{"formula": "rock-salt LuS", "sg": "#225", "case": "r2SCAN-relaxed structure", "xc": "LAK", "resistivity–mean free path product, constant-λ approximation [×10⁻¹⁶ Ω m²]": 9.36}